| Formula | Space group | Case | Method | Remark | Result |
|---|---|---|---|---|---|
| Ca6 S1 Se4 | C2 | - | DFT-PBEsol | - | ΔEf -1.85 eV per atom |
| Cd1 Se1 Te3 Zn3 | R3m | - | BEEF-vdW | without LO-TO splitting | highest Γ-point phonon frequency 204 cm-1 |
| ZnBiI | Cmcm | -1.6% uniaxial strain along [001] | rVV10 | without LO-TO splitting | highest Γ-point phonon frequency 174 cm-1 |
| SrMg2Sb2 | P-3m1 | - | hybrid DFT (HSE06) | - | theoretical band gap Eg 1.49 eV |